First-principles data

RaNi2F6 (space group P-31m) / r2SCAN+U / Ni-site μ_spin magnitude (incl. SOC): 1.75 μ_B
Rh2SiSb (space group P21/m) / DFT-r2SCAN / CIELAB lightness: 77 / colour parameter a*: -1 / CIELAB b* (+ yellow, − blue): 2 / colour coordinate C* (CIELAB): 2
tetragonal CaY2Si2 (space group P4/mbm) / DFT-r2SCAN / volume-normalised absorption cross-section of a small spherical particle in water over 400–700 nm: 14 μm²/μm³ / volume-normalised absorption cross-section of a small spherical particle in water over 700–1350 nm: 4.2 μm²/μm³
orthorhombic AgSb5O13 (space group Cmcm) / DFT-r2SCAN / E_f: -1.37 eV per atom